At the PET-OMat-S (machine-learned potential) level, TiWNiAl (space group F-43m) (remark: without LO-TO splitting) shows an ω_max(Γ) of 299 1/cm.
According to PET-MAD-S 1.6 (machine-learned potential), CaAg2In (space group Fm-3m) (at 3 GPa) (remark: without LO-TO splitting) has an ω_max(Γ) of 214 1/cm.
At the WC level, AuAgF6 (space group R-3) (remark: doubtful: it relaxed to a cell whose proportions differ from the given one's by over 8%; without LO-TO splitting) shows an ω_max(Γ) of 554 1/cm.
At the PBEsol level, K₄AuBr₂Cl (space group P2/m) (remark: without LO-TO splitting) shows an ω_max(Γ) of 148 1/cm.
According to EAM (force field), WTi4 (space group C2/m) (remark: without LO-TO splitting) has an ω_max(Γ) of 297 1/cm.
At the CAM-B3LYP level, BaZn₂MgSi₂O₈ (space group P-3) (remark: without LO-TO splitting) shows an ω_max(Γ) of 974 1/cm.
According to rVV10, Sn₂GeS₅Se (space group P3m1) (remark: without LO-TO splitting) has an ω_max(Γ) of 336 1/cm.
According to MACE-MPA-0 (machine-learned potential), CaSn₂ (space group Cmcm) (remark: without LO-TO splitting) has an ω_max(Γ) of 185 1/cm.
According to r2SCAN, V₃Cr (space group Fm-3m) (remark: without LO-TO splitting) has an ω_max(Γ) of 298 1/cm.
According to PBEsol, SrHOI (space group P6₃mc) (remark: without LO-TO splitting) has an ω_max(Γ) of 3561 1/cm.
At the PET-OMAD-S (machine-learned potential) level, Sc2Y3AlN6 (space group Cmmm) (remark: without LO-TO splitting) shows an ω_max(Γ) of 598 1/cm.
At the PET-OMAD-S (machine-learned potential) level, SrCuAgGeS3Se (space group P1) (at 8 GPa) (remark: without LO-TO splitting) shows an ω_max(Γ) of 419 1/cm.